Calculated properties

r²SCAN gives a (100) film of TiNi2Al5 (about 8 Å thick (on the ordered crystal's own axes), with Ru for the outermost Al) a work function of 4.68 eV.

HSE gives the (100) surface of AuSn5P4 (I4/mmm) (7.8 Å film) a work function of 4.68 eV.

GGA-PBEsol gives the (110) surface of MnP-type zirconium monotelluride (10.0 Å film) a work function of 3.89 eV.

GGA-PBEsol gives the (11-20) surface of trigonal PdAuNiSn2 (P3m1, trigonal) (4.4 Å film) a work function of 4.61 eV.

r²SCAN gives the (010) surface of Sr3Al2Si2 (Immm) (9.5 Å film) a work function of 3.26 eV.

r2SCAN+SOC gives the (111) surface of L12 MgPt3 (6.8 Å film) a work function of 4.97 eV.

optB88-vdW gives the (10-10) surface of hexagonal MgYRh (P-62m, hexagonal) (6.3 Å film) a work function of 3.37 eV.

HSE gives the (100) surface of orthorhombic TaWO4 (Pmn21, orthorhombic) (8.3 Å film) a work function of 3.31 eV.

SOGGA gives the (110) surface of tetragonal Ca4YIn5 (P4/mmm, tetragonal) (10.7 Å film) a work function of 3.34 eV.

HSE predicts that the (010) surface of orthorhombic Rh2CoCu2Al5 (Amm2, orthorhombic) (4.2 Å film) (remark: doubtful) has a work function of 4.69 eV.

HSE predicts that the (110) surface of Au2AgZn (P4/mmm) (8.3 Å film) has a work function of 4.51 eV.

LDA gives a (110) surface slab of Pt3Pd2 (about 8 Å thick ({100} on the underlying cubic axes), with Au for the outermost Pd) a work function of 5.87 eV.

vdW-DF-cx predicts that the (111) surface of cubic RhNi3 (Pm-3m, cubic) (8.2 Å film) has a work function of 4.98 eV.

GGA-PBEsol gives the (0001) surface of D019 WIr3 (4.4 Å film) a work function of 5.32 eV.

GGA-PBEsol gives the (001) surface of cubic Ti3Cu2O (P4132, cubic) (5.0 Å film) a work function of 3.93 eV.

r²SCAN gives the (10-10) surface of Cr2Al (P-3m1) (14.1 Å film) a work function of 3.90 eV.

GGA-PBEsol predicts that the (010) surface of monoclinic Sc6BiSe3 (P21/m, monoclinic) (7.7 Å film) has a work function of 3.42 eV.

HSE predicts that the (10-10) surface of hexagonal Fe3Al2Si (P63/mmc, hexagonal) (4.1 Å film) has a work function of 4.28 eV.

r²SCAN predicts that the (11-20) surface of Y4SeS2 (R-3m) (5.8 Å film) has a work function of 2.73 eV.

HSE predicts that the (10-10) surface of rhombohedral Ti3W3Al2 (R32, rhombohedral) (6.1 Å film) has a work function of 4.00 eV.

vdW-DF gives a (110) surface slab of Zr5In3 (about 8 Å thick ({101} on the underlying tetragonal axes)) a work function of 3.76 eV.

HSE gives the (100) surface of MgNiP (P4/nmm) (11.3 Å film) a work function of 4.20 eV.

r²SCAN predicts that the (001) surface of monoclinic RhPt2Pd8 (C2/m, monoclinic) (11.8 Å film) has a work function of 4.93 eV.

GGA-PBEsol predicts that the (100) surface of monoclinic Pt5Ge2 (C2/c, monoclinic) (10.7 Å film) has a work function of 4.99 eV.